First-principles data

a single Ag adatom on bare GaAs(110), unreacted with the surface | rev-vdW-DF2 (remark: the same calculation in r2SCAN+rVV10 missed its lab check) | adatom binding energy Eb, free-atom reference (positive = bound): 1.62 eV
single Ti adatom on a MoS₂ monolayer, not reacted with the substrate | rev-vdW-DF2 (remark: the same calculation in r2SCAN+rVV10 missed its lab check) | adatom binding energy Eb, free-atom reference (positive = bound): 2.72 eV
a single W adatom on α-cristobalite SiO2(101) with 4.9 Si-CH3 per nm², unreacted with the surface | rev-vdW-DF2 (remark: the same calculation in r2SCAN+rVV10 missed its lab check; rests on an intact structure that is metastable against reacting with the surface) | adatom binding energy Eb, free-atom reference (positive = bound): 0.30 eV
Cu adatom on Al(111), not reacted with the substrate | PBEsol (remark: the same calculation in r2SCAN+rVV10 missed its lab check) | adatom binding energy Eb, free-atom reference (positive = bound): 3.16 eV